According to DFT-r2SCAN, a neutral Zr-on-Ga antisite in Zr4CuGa [I422] (24-atom cell, from the pure elements) has a ΔEf of 2.32 eV.